First-principles data

K2RhGaH6 (space group Fm-3m) | a calculation of effective masses (r2SCAN on HSE06's structure, without spin-orbit coupling) | direction-averaged hole mass 0.15 m_0 | conduction-band density of states effective mass 4.73 m_0 | lightest principal electron mass 0.30 m_0 | electron effective mass in the heaviest direction 0.30 m_0 | splitting between the lowest and next conduction bands at the conduction band minimum 0.99 eV | hole DOS mass 0.45 m_0
Cd(OH)Br (cadmium hydroxide bromide) (space group P63mc) | r2SCAN+rVV10, averaged at 300 K | direction-averaged hole mass 2.62 m_0
ullmannite-type BiIrTe | r2SCAN, averaged at 300 K | direction-averaged hole mass 0.30 m_0
Ba3PbS4 (space group Pm-3m) | r2SCAN+rVV10, averaged at 300 K | direction-averaged hole mass 0.31 m_0
SrAs2O6 (space group P-31m) | a calculation of effective masses (r2SCAN on HSE06's structure, without spin-orbit coupling) | direction-averaged hole mass 6.53 m_0 | conduction-band density of states effective mass 0.47 m_0 | lightest principal electron mass 0.43 m_0 | electron effective mass in the heaviest direction 0.63 m_0 | splitting between the lowest and next conduction bands at the conduction band minimum 1.84 eV | hole DOS mass 17.23 m_0
PbNi3O6 (space group R3) | r2SCAN+U, averaged at 300 K | direction-averaged hole mass 3.70 m_0
beta-Zr2N2S | r2SCAN, averaged at 300 K | direction-averaged hole mass 0.51 m_0
chalcopyrite AISe | r2SCAN+rVV10, averaged at 300 K | direction-averaged hole mass 0.52 m_0
YGeTe3 (space group R-3) | r2SCAN+D4, averaged at 300 K | direction-averaged hole mass 0.69 m_0
CsCaI3 (space group I4/mcm) | r2SCAN+rVV10, averaged at 300 K | direction-averaged hole mass 1.79 m_0
NaLiZnSe2 (space group P3m1) | a calculation of effective masses (r2SCAN on HSE06's structure, without spin-orbit coupling) | direction-averaged hole mass 1.48 m_0 | conduction-band density of states effective mass 0.18 m_0 | lightest principal electron mass 0.15 m_0 | electron effective mass in the heaviest direction 0.26 m_0 | splitting between the lowest and next conduction bands at the conduction band minimum 3.05 eV | hole DOS mass 2.73 m_0
Rb2HfI6 (space group P21/c) | r2SCAN+rVV10, averaged at 300 K | direction-averaged hole mass 1.80 m_0
BiGeSBr3 (space group P3m1) | r2SCAN+D4, averaged at 300 K | direction-averaged hole mass 2.29 m_0
Ag2PdCl6 (space group R-3) | r2SCAN, averaged at 300 K | direction-averaged hole mass 4.081 m_0
KLiZnS2 (space group I-4m2) | r2SCAN, averaged at 300 K | direction-averaged hole mass 1.49 m_0
NaCdP (space group Pnma) | r2SCAN, averaged at 300 K | direction-averaged hole mass 0.69 m_0
α-stannous sulfide | r2SCAN, averaged at 300 K | direction-averaged hole mass 0.73 m_0 [observed: hole mass = 0.95 m_e (orthorhombic, density-of-states)]
La3Ga5SnO14 (space group P321) | r2SCAN, averaged at 300 K | direction-averaged hole mass 4.52 m_0
Rb2SnTe5 (space group I4/mcm) | PBE, averaged at 300 K | direction-averaged hole mass 2.866 m_0
Cu2ZnSiSe4 (copper zinc silicon selenide) (space group I-4) | a calculation of effective masses (r2SCAN on HSE06's structure, without spin-orbit coupling) | direction-averaged hole mass 1.01 m_0 | conduction-band density of states effective mass 0.14 m_0 | lightest principal electron mass 0.15 m_0 | electron effective mass in the heaviest direction 0.15 m_0 | splitting between the lowest and next conduction bands at the conduction band minimum 0.98 eV | hole DOS mass 1.85 m_0
PtGeS (space group Pca21) | r2SCAN+rVV10, averaged at 300 K | direction-averaged hole mass 0.42 m_0
YPtI (space group R-3m) | r2SCAN+rVV10, averaged at 300 K | direction-averaged hole mass 1.76 m_0
CuSe2Br (space group P21/c) | a calculation of effective masses (r2SCAN on HSE06+D3's structure, without spin-orbit coupling) | direction-averaged hole mass 1.58 m_0 | conduction-band density of states effective mass 3.53 m_0 | lightest principal electron mass 1.35 m_0 | electron effective mass in the heaviest direction 5.19 m_0 | splitting between the lowest and next conduction bands at the conduction band minimum 0.77 eV | hole DOS mass 2.74 m_0
Zn2GaSbO6 (space group R3) | r2SCAN, averaged at 300 K | direction-averaged hole mass 3.46 m_0